ZnF2 (bulk) [P42/mnm], etch reaction ZnF2(s) + CF3COOH(g) → ZnF(CF3COO)(g) + HF(g) by HSE06-D3(BJ)//r2SCAN+rVV10 (remark: only r2SCAN+rVV10 has a lab check's verdict) -> overall reaction energy per atom removed 2.44 eV
MnCl2(10-14), reaction Mn* + 2 Cl* + N2H4(g) → Mn vacancy + MnCl2(N2H4)(g) at a top Mn atom (originally bonded to 5 Cl), 1.58 nm² surface cell by HSE06-D3(BJ)//r2SCAN+rVV10 (remark: not checked against measurements) -> overall reaction energy per atom removed 1.89 eV
GaF3(01-12) with a single GaF3 unit added, reaction Ga* + 3 F* + 2 PMe3(g) → GaF3(PMe3)2(g) at the added Ga atom (originally bonded to 6 F), 2.01 nm² surface cell by r2SCAN+rVV10 (remark: not checked against measurements) -> overall reaction energy per atom removed 0.36 eV
bulk InF3 [R-3c], etch reaction InF3(s) + NMe3(g) → InF3(NMe3)(g) by HSE06-D3(BJ)//r2SCAN+rVV10 (remark: only r2SCAN+rVV10 has a lab check's verdict) -> overall reaction energy per atom removed 1.65 eV
CoCl2(10-14) with one added CoCl2 unit, reaction Co* + 2 Cl* + DME(g) → CoCl2(DME)(g) (DME = 1,2-dimethoxyethane) at the added Co atom (originally bonded to 4 Cl), 1.49 nm² cell by HSE06-D3(BJ)//r2SCAN+rVV10 (remark: not checked against measurements) -> overall reaction energy per atom removed 0.01 eV
bulk NiF2 [P42/mnm], etch reaction NiF2(s) + 2 C2H6(g) → Ni(C2H5)2(g) + 2 HF(g) by RPBE//r2SCAN+rVV10 (remark: only r2SCAN+rVV10 has a lab check's verdict) -> overall reaction energy per atom removed 3.26 eV
fluorinated monoclinic ZrO2(-111), with 18.0 F per nm², reaction Zr* + 4 F* + 2 Htfac(g) → Zr vacancy + ZrF2(tfac)2(g) + 2 HF(g) (tfac = trifluoroacetylacetonate) at a top Zr atom (originally bonded to 6 F; already out on the surface, 6.4 Å from its lattice site), in a rebuilt form of the surface, 1.33 nm² cell by rev-vdW-DF2//r2SCAN+rVV10 (remark: r2SCAN+rVV10 missed its lab check on which materials etch; the surface has many rebuilt forms, and lower ones may exist; the surface is metastable, as it has a lower form) -> overall reaction energy per atom removed 1.81 eV
ScF3 (bulk) [Pm-3m], etch reaction ScF3(s) + 2 H2O(g) → ScF(OH)2(g) + 2 HF(g) by rev-vdW-DF2//r2SCAN+rVV10 (remark: only r2SCAN+rVV10 has a lab check's verdict) -> overall reaction energy per atom removed 4.46 eV
(01-12) surface of α-AlF3 at its pentacoordinate site, reaction Al* + 3 F* + 2 PEt3(g) → Al vacancy + AlF3(PEt3)2(g) at a top Al atom (originally bonded to 5 F), 1.92 nm² surface cell by HSE06-D3(BJ)//r2SCAN+rVV10 (remark: not checked against measurements) -> overall reaction energy per atom removed 2.81 eV
FeCl2(10-14), reaction Fe* + 2 Cl* + 2 CH4(g) → Fe vacancy + Fe(CH3)2(g) + 2 HCl(g) at a top Fe atom (originally bonded to 5 Cl), 1.50 nm² cell by RPBE//r2SCAN+rVV10 (remark: r2SCAN+rVV10 missed its lab check on which materials etch; includes a rearrangement of the surface; its electronic state is in doubt; the vacancy's form may be peculiar to r2SCAN+rVV10) -> overall reaction energy per atom removed 4.26 eV
anatase TiO2(101) fluorinated to 10.3 F per nm², reaction Ti* + 4 F* + HI(g) → Ti vacancy + TiF3I(g) + HF(g) at a top Ti atom (originally bonded to 4 O and 2 F), 1.16 nm² surface cell by RPBE//r2SCAN+rVV10 (remark: r2SCAN+rVV10 missed its lab check on which materials etch) -> overall reaction energy per atom removed 1.52 eV
CuCl(110), reaction Cu* + Cl* + Hacnac(g) → Cu vacancy + Cu(acnac)(g) + HCl(g) (acnac = 4-iminopent-2-en-2-olate) at a top Cu atom (originally bonded to 3 Cl), 1.60 nm² surface cell by ωB97M-V//r2SCAN+rVV10 (remark: r2SCAN+rVV10 missed its lab check on which materials etch; the whole slab distorted, so it may not be the real surface) -> overall reaction energy per atom removed 2.94 eV
SrF2(111), reaction Sr* + 2 F* + 2 HCOOH(g) → Sr vacancy + Sr(HCOO)2(g) + 2 HF(g) at a top Sr atom (originally bonded to 7 F), 1.29 nm² cell by ωB97M-V//r2SCAN+rVV10 (remark: r2SCAN+rVV10 missed its lab check on which materials etch) -> overall reaction energy per atom removed 6.00 eV
β-ZrF4(-111) slab, reaction Zr* + 4 F* + 2 H(Me2amd)(g) → Zr vacancy + ZrF2(Me2amd)2(g) + 2 HF(g) (Me2amd = N,N'-dimethylacetamidinate) at a top Zr atom (originally bonded to 6 F), 1.80 nm² surface cell by HSE06-D3(BJ)//r2SCAN+rVV10 (remark: r2SCAN+rVV10 missed its lab check on which materials etch) -> overall reaction energy per atom removed 3.12 eV
LaCl3(10-10), reaction La* + 3 Cl* + 2 H2(g) → La vacancy + LaH2Cl(g) + 2 HCl(g) at a top La atom (originally bonded to 8 Cl), 1.96 nm² surface cell by ωB97M-V//r2SCAN+rVV10 (remark: r2SCAN+rVV10 missed its lab check on which materials etch) -> overall reaction energy per atom removed 10.23 eV
BaF2(111), reaction Ba* + 2 F* + 2 SiH4(g) → Ba vacancy + BaH2(g) + 2 SiH3F(g) at a top Ba atom (originally bonded to 7 F), 1.48 nm² surface cell by RPBE//r2SCAN+rVV10 (remark: r2SCAN+rVV10 missed its lab check on which materials etch) -> overall reaction energy per atom removed 7.01 eV
MgF2(110), reaction Mg* + 2 F* + THF(g) → Mg vacancy + MgF2(THF)(g) at a top Mg atom (originally bonded to 5 F), 1.58 nm² surface cell by rev-vdW-DF2//r2SCAN+rVV10 (remark: not checked against measurements) -> overall reaction energy per atom removed 4.23 eV
AgCl(100), reaction Ag* + Cl* + PMe3(g) → Ag vacancy + AgCl(PMe3)(g) at a top Ag atom (originally bonded to 4 Cl), 1.81 nm² surface cell by RPBE//r2SCAN+rVV10 (remark: not checked against measurements; the whole slab distorted, so it may not be the real surface) -> overall reaction energy per atom removed -0.66 eV
amorphous ZrF4 model, reaction Zr* + 4 F* + 4 Si(CH3)3(OCH3)(g) → Zr vacancy + Zr(OCH3)4(g) + 4 SiF(CH3)3(g) at a top Zr atom (originally bonded to 6 F), 1.39 nm² surface cell by r2SCAN+rVV10 (remark: this method missed its lab check on which materials etch; one site of one small amorphous model) -> overall reaction energy per atom removed 2.72 eV
fivefold site of CrF3(01-12), reaction Cr* + 3 F* + 3 Hhfac(g) → Cr vacancy + Cr(hfac)3(g) + 3 HF(g) at a top Cr atom (originally bonded to 5 F), 1.27 nm² surface cell by rev-vdW-DF2//r2SCAN+rVV10 (remark: r2SCAN+rVV10 missed its lab check on which materials etch; includes a rearrangement of the surface; its electronic state is in doubt) -> overall reaction energy per atom removed 2.56 eV
fluorinated rutile SnO2(110), with 9.3 F per nm², reaction Sn* + 4 F* + CH3SH(g) → Sn vacancy + SnF3(SCH3)(g) + HF(g) at a top Sn atom (originally bonded to 5 O and 1 F), 1.29 nm² cell by RPBE//r2SCAN+rVV10 (remark: r2SCAN+rVV10 missed its lab check on which materials etch; sensitive to the slab's thickness) -> overall reaction energy per atom removed 2.35 eV
bulk CuI [F-43m], etch reaction CuI(s) + 2 PMe3(g) → CuI(PMe3)2(g) by rev-vdW-DF2//r2SCAN+rVV10 (remark: only r2SCAN+rVV10 has a lab check's verdict) -> overall reaction energy per atom removed -0.79 eV
amorphous HfOF2, reaction Hf* + 4 F* + Sn(acac)2(g) → Hf vacancy + HfF3(acac)(g) + SnF(acac)(g) at a top Hf atom (originally bonded to 6 F), 1.39 nm² cell by r2SCAN+rVV10 (remark: this method missed its lab check on which materials etch; one site of one small amorphous model) -> overall reaction energy per atom removed 2.42 eV
fluorinated MgO(111), with 13.1 F per nm², reaction Mg* + 2 F* + SiCl4(g) → Mg vacancy + MgFCl(g) + SiFCl3(g) at a top Mg atom (originally bonded to 3 O and 3 F), 1.22 nm² surface cell by rev-vdW-DF2//r2SCAN+rVV10 (remark: r2SCAN+rVV10 missed its lab check on which materials etch) -> overall reaction energy per atom removed 5.67 eV